Calculated properties

According to PBE+D3(BJ), an ultrathin sheet of hexagonal GaTe [P63/mmc, #194] (3 ML) has an ionization potential of 4.70 eV. As measured, GaTe (C2/m) has an ionisation energy of 4.95 eV.

According to MACE-MPA-0 (machine-learned potential), a Ru3RhCo2Al6(100) slab [P2/m, #10] (film 12.4 angstroms in thickness) has a surface energy of 2.36 J/m².

According to DFT (PBEsol), Ca6CoNiTi2O12 [R32, #155] has a largest spin moment on one atom of 2.467 μB and an energy of mixing from Ca3NiTiO6 and Ca3CoTiO6 in the R-3c structure of 0.587 meV/atom.

At the DFT (PBEsol) level, a Sn substitutional on In (SnIn) (site 1 of 2) in ScIn2Al3N6 [P3m1, #156] (1-in-6 replacement) shows a substitution energy of 0.38 eV.